DFT results

GdYBiO2 (I4mm)
functional: r²SCAN
net spin moment: 0.00 Bohr magnetons per atom

CoMg6O8Zn (P4/mmm, tetragonal)
functional: HSE
max. abs. magnetic moment per Co atom (within atomic spheres): 2.59 μ_B